DFT results

an extra Sb atom in phosphosilicate glass with one P to eight Si, charge +1, mean over cells' lowest sites
functional: DFT-r2SCAN
remark: this method missed its lab check; the glass is a bond-switching model
NN distance around Sb: 2.05 angstrom

antimony interstitial in amorphous AlN, total cell charge +1, mean over cells of the lowest-energy site
functional: DFT-r2SCAN
remark: this method missed its lab check; a learned potential made the glass
NN distance around Sb: 2.12 angstrom

GaAs (F-43m), Sb on As's site at the Ga core of the 90° Shockley partial, Burgers vector 1/6⟨112⟩, line along ⟨110⟩, glide plane (111), core structure: glide set, with the double-period reconstruction, one defect per 16.0 Å of line
functional: DFT-r2SCAN
Sb nearest-neighbour distance at the dislocation core (q = 0): 2.63 angstrom
Löwdin charge on Sb at the dislocation core in charge state 0: 0.20 e
distance from the dislocation core center to the most stable site, q = 0: 4.2 angstrom
percentage excess in Voronoi volume, in the pristine core, at its preferred site in charge state 0: 8.1 %